DFT results

tetragonal Co4Pd5Ni4 (space group I4/m) / DFT-r2SCAN / density of states within about 0.4 eV of the Fermi level: 0.893 states/eV per atom / spin polarisation near the Fermi level: -71.40 % / largest spin moment on one atom: 2.086 μB